Calculated properties

* SnGeI4 (P2/c): derived from a calculation of effective masses (r2SCAN on HSE06+D3's structure, without spin-orbit coupling) avg. in-plane mh* from r2SCAN 0.86 m0
* CdHIS (Pmn21): r2SCAN meta-GGA (remark: without LO-TO splitting) highest phonon wavenumber at q = 0 (without LO–TO splitting) 2583 cm-1
* BaCl6Pb2 (P-62m): HSE06 hybrid DFT theoretical minimum direct band gap 4.34 eV
* stetindite (cerium(IV) silicate): the Bethe-Salpeter equation (on r2SCAN's bands) BSE binding energy of the lowest singlet exciton 0.800 eV, energy offset ΔE of the lowest optically bright exciton from the lowest singlet state 0.000 meV, splitting between the lowest singlet and the first non-dark singlet 0.000 meV, total oscillator strength f_tot of the first bright exciton 1.35 per nm³, oscillator strength of the first bright exciton along its strongest polarization direction 2.0 per nm³, energy of the lowest singlet exciton relative to the lowest triplet 60.5 meV
* zinc-blende cadmium sulfide: r2SCAN's bands fitted to HSE06's (with spin-orbit coupling) HSE06+SOC band gap of the bands used 2.08 eV
* cubic perovskite CsH3Mg: r2SCAN meta-GGA average volume per atom 15 Å3/atom
* PbTeO3 (R3c): DD-r2SCANH with spin-orbit coupling theoretical bandgap 2.9 eV
* Cs3SbSe4 (Cmc21): r2SCAN+rVV10 wavenumber of the most intense Raman band 204 cm-1, dS/dΩ of the strongest Raman line with ω > 50 cm⁻¹ 1187.0 10⁻⁹ per cm and steradian, total Raman scattering efficiency above 50 cm⁻¹ (excluding LO modes) 2551.8 10⁻⁹ per cm and steradian, area of the dominant Raman line normalised to that of the whole spectrum 47 %, highest zone-centre vibrational wavenumber excluding the longitudinal-optical (LO) shift 253 cm-1
* AgCsO (I4/mmm), temperature: 300: Boltzmann equation in PET-MAD, on a structure that the potential relaxed and DFT didn't coherence (tunnelling) conductivity normalised to total κL at 300 K (BTE, MLIP force constants) 13 %, fractional four-phonon scattering rate Γ4/Γ_tot of heat-carrying phonons at 300 K from the Boltzmann transport equation (BTE) using an ML interatomic potential 14 %, MFP below which phonons contribute 50% of κ_lat at 300 K (ML potential, BTE) 11.7 nm
* AgRbTe (P63/mmc): r2SCAN+rVV10 mh* along the heaviest direction 3.74 m0, splitting between the top two valence bands at the VBM 0.00 eV, smallest vertical gap to the next band up among states near the conduction band edge 0.50 eV, minimum splitting between the top two valence bands near the VBM 0.00 eV
* Cs3NaTiO4 (P213): r2SCAN meta-GGA theoretical density 4.04 g/cm^3, ΔE vs. competing phases 95 meV per atom, E_coh per atom 4.28 eV/atom
* Na2PdSe2 (Cmcm): r2SCAN meta-GGA theoretical density 4.46 g/cm^3, E_coh per atom 3.21 eV/atom
* RbNa2Ag3As2 (R-3m): HSE06 hybrid DFT theoretical bandgap 1.0 eV
* SbZr3 (I-4): r2SCAN meta-GGA net magnetic moment μ 0.0 μB per atom
* BaHHgSb (P4/nmm): r2SCAN+rVV10 net magnetic moment μ 0.0 μB per atom
* Cu3Ti4 (P6/mmm): r2SCAN meta-GGA average volume per atom 14 Å3/atom